{"formula": "RuAl", "sg": "Pm-3m", "case": "atomic F_ads on the (110) face, unreconstructed vicinal (5 4 -1) surface, step along [1-11], 10.9 Å terraces, one F per 10.3 Å of step, F at mid-terrace bonded to 1 terrace Al and 1 terrace Ru", "xc": "DFT-PBEsol", "remark": "not checked against measurements", "energy relative to its best terrace site (the lower of its 2 distinct values) [eV]": 0.01, "energy relative to its best terrace site (the higher of its 2 distinct values) [eV]": 0.02}
{"formula": "a-Ga-Zn-O (cation ratio Ga:Zn = 5:1)", "case": "O atom (bonded to 3 Ga; 2.52 Å from the defect) at an O vacancy (charge +2; the missing O was bonded to 3 Ga; nearest metals Ga at 2.0 Å, Ga at 2.1 Å, Ga at 2.7 Å, Ga at 2.9 Å and Ga at 3.3 Å)", "xc": "DFT-r2SCAN", "remark": "not checked against measurements; a learned potential made the glass; includes a lasting rearrangement of the glass; without the cell's charged background, about 0.2 eV higher per unit of positive charge; with the core hole its sign may differ", "initial-state O 1s binding-energy shift (relative to its element's mean in the defect-free film) [eV]": -0.30, "initial-state O 1s binding-energy shift (relative to the same atom without the defect) [eV]": -0.17}
{"formula": "a single Pt adatom at a B step (with a triangular microfacet) of Ti(0001)", "xc": "transition-state theory on RPBE with PBEsol's prefactor", "remark": "the same calculation in r2SCAN+rVV10 missed its lab check on barriers; only a scale, as the barrier is under 3 kT", "rate per path of hopping along the step's foot (400 °C) [s⁻¹]": 9.7e+10}
{"formula": "rearranged form of amorphous HfO2 with F, then modified (O replaced by 2 F: 5.0 per nm²)", "case": "recoil ejection of HfF5 from the surface, kick along the outward normal to the group HfF5 as a whole with ligands that it shared with its neighbours, which has 2 Hf-F and 4 F-Hf bonds to the surface and whose Hf lies 1.82 Å below the highest atom, 1.19 nm² cell at 0 K, one trajectory after a recoil of 7.741 eV, the departing fragment being the kicked atoms with any ligands that hung on them, less any that have broken away", "xc": "r²SCAN molecular dynamics", "remark": "may be off, as the trajectory didn't conserve energy well; a learned potential made the glass", "magnetic moment within the departing fragment's atomic spheres (at 23.04 fs) [μB]": 0.00, "magnetic moment within the departing fragment's atomic spheres (at 53.04 fs) [μB]": 0.00, "magnetic moment within the departing fragment's atomic spheres (at 89.04 fs) [μB]": 0.00, "magnetic moment within the departing fragment's atomic spheres (at 140.04 fs) [μB]": 0.00, "magnetic moment within the departing fragment's atomic spheres (at 212.04 fs) [μB]": 0.00, "magnetic moment within the departing fragment's atomic spheres (at 314.03 fs) [μB]": 0.00}
{"formula": "alpha-cristobalite SiO2 (101) surface, single silanol coverage 4.9 /nm²", "case": "reaction O-Mn(iPr-amd)* + H2S → O-Mn(SH)* + HiPr-amd (co-reactant's ligand exchange; following O-H* + Mn(iPr-amd)2 → O-Mn(iPr-amd)* + HiPr-amd; the grafted Mn is bonded to one O and one OH of the surface; iPr-amd = N,N'-diisopropylacetamidinato), periodic surface cell, 1.63 nm²", "xc": "r²SCAN+rVV10", "zero-point correction to the activation barrier (from the adsorbed state) [eV]": -0.04, "zero-point correction to the transition-state energy (relative to the separated reactants) [eV]": 0.04, "zero-point correction to the adsorption energy before reaction [eV]": 0.07, "zero-point correction to the reaction energy (from the separated reactants to the separated products) [eV]": 0.17}
{"formula": "Si0.5Ge0.5(100)-(2×1), with one F on each dimer atom", "case": "etch step F2(g) → F (on a further Ge) + F (on its neighbour Si and the site's own Ge), with the surface's Si-Ge (the named bond) parted (the first reaction of F2 near the Ge-Si back bond of (*Si)2(*SiF)GeF), near the site: one Si atom starts bonded to Si at 2.35, Ge at 2.39, Ge at 2.40, Ge at 2.40 Å, 1.22 nm² cell", "xc": "HSE06-D3(BJ)//r²SCAN+rVV10", "remark": "r2SCAN+rVV10 missed its lab check on barriers; another bond may react more easily; one random arrangement of the alloy", "activation barrier (from the adsorbed state) [eV]": 0.13, "transition-state energy (relative to the separated reactants) [eV]": 0.09, "reverse barrier [eV]": 4.78, "overall barrier (largest rise from any state to a later one) [eV]": 0.13}
{"formula": "Ru", "sg": "Fm-3m", "case": "fully relaxed (111)[11-2] shear deformation", "xc": "DFT-r2SCAN", "strain energy (at 1.4% shear strain) [meV/atom]": 1.3, "strain energy (at 3.5% shear strain) [meV/atom]": 7.8, "strain energy (at 7% shear strain) [meV/atom]": 30.9}
{"formula": "SiH2I* on Co/Si-terminated CoSi(100) precovered with 5.1 I*/nm²", "case": "cell cross-section 1.17 nm^2", "xc": "rev-vdW-DF2", "remark": "the search may have missed a lower arrangement of the layer", "net Bader charge on the adsorbate [e]": 0.05, "work function change on adsorption [eV]": -0.14, "highest harmonic wavenumber of the adsorbate [cm-1]": 2094}